crystal, case, theory, remark, "average C–In bond length (3 bonds of the defect C, 64-site supercell, single k-point) [Å]", "average O–In bond length (3 bonds of the defect O, 64-site supercell, single k-point) [Å]"
InP, "defect pair of a carbon dopant on a phosphorus site and an oxygen dopant on a phosphorus site, charge 0, Cs symmetry", HSE06 at r2SCAN's lattice, the structure may be metastable in r2SCAN, 2.211, 2.207